Calculations on a monolayer of WSe2 atop a polar Ga2Se3 monolayer isostructural with α-In2Se3 ((2×2)/(√3×√3)R30° supercell, polar layer strained to match, polarization pointing away from WSe2 on its octahedral side) with rev-vdW-DF2 (remark: not checked against measurements) yield an electrostatic potential step (vacuum above minus below) of -0.974 V.
With PBEsol, we obtain for monolayer AlInSe2Te in the α-In2Se3 structure (bottom to top: Se-Al-Te-In-Se) (reversed form, fourfold metal above, in the cell of the polar form with fourfold metal below) (remark: not checked against measurements; the polar form is unstable) an electrostatic potential step (vacuum above minus below) of 1.185 V.
With rev-vdW-DF2, we obtain for a monolayer of PtS2 atop a polar Al2Te3 monolayer isostructural with α-In2Se3 (PtS2 (2×2) rotated 30° on the four-coordinate face of the polar monolayer (√3×√3), the latter strained to match and polarized toward the interface) (remark: not checked against measurements; rough, as the gap is nearly or fully closed) an electrostatic potential step (vacuum above minus below) of 0.885 V.